Calculated properties

SrN6 (P21/m), +1% strain applied along the [100] axis by revM11 → calculated smallest direct gap 10.35 eV, median energy of the optical transitions 12.84 eV
Cu2CrSe4 (I-42m), +2% uniaxial strain along [001] by hybrid DFT (HSE06) → calculated band gap 0.87 eV